Calculated properties

formula; symmetry; case; theory; atomic volume [Å3/atom]
Fe3Ni3Si2; Pmmm; -1% biaxial strain in the (100) plane; GGA-PBE; 11.1